First-principles data

| formula | space group | system | method | result |
|---|---|---|---|---|
| TaCu | P-6m2 | (11-20) surface plane, t_film = 9.8 Å | DFT-PBE | N(E) within ~0.2 eV of E_F 0.820 states/eV per atom |
| MgZnCl4 | C2/m | - | PBE+D3(BJ) | effective mass of electrons 0.47 m0 |